DFT results

## Li4Br3Cl [Pm-3m, no. 221], +2.25% shear strain between [001] and [110]
DFT-PBEsol results
m_e*: 0.37 m0

## HfTi3O8 (hafnium titanium oxide) [Cm, no. 8]
GFN1-xTB (tight binding) results
remark: doubtful
m_e*: 2.10 m0

## MgVAsO6 [Cm, no. 8], -0.75% uniaxial strain along [001]
DFT (r2SCAN) results
remark: doubtful
m_e*: 3.01 m0

## W3TeO12 [Pmmm, no. 47]
DFT-PBEsol results
remark: doubtful
m_e*: 0.70 m0